Simulation summary

- HfZr3N4 (C2/m): vdW-DF-cx density of states within about 0.4 eV of the Fermi level 0.308 states/eV per atom